Computed values

rev-vdW-DF2 predicts that Al(C2H5)Cl2 adsorbed on the Al/Cu-terminated (001) surface of η2-CuAl, indexed with b < c < a has a d_min(Al–Cu), adsorbate Al to surface Cu of 2.37 Å, a minimum Al-Al bond length between adsorbate and surface of 3.04 Å, a d_min(Cl–Al), adsorbate Cl to surface Al of 2.37 Å, an intra-adsorbate Al–C bond length of 1.97 Å, a d(C–C) in the adsorbate of 1.54 Å and a largest Al-Cl bond length inside the adsorbate of 2.35 Å.
rev-vdW-DF2 predicts that Al(dmap)I2 adsorbed on Al/Cu-terminated θ-CuAl2(101) (dmap: 1-dimethylamino-2-propoxide) (remark: some starts fell apart, so it may be short-lived) has a d_min(Al–Cu), adsorbate Al to surface Cu of 2.35 Å, a minimum Al-Al bond length between adsorbate and surface of 2.96 Å, a d_min(O–Al), adsorbate O to surface Al of 1.96 Å, a d_min(N–Al), adsorbate N to surface Al of 2.21 Å, a d_min(I–Al), adsorbate I to surface Al of 2.76 Å and a longest carbon-carbon bond length in the adsorbate of 1.54 Å.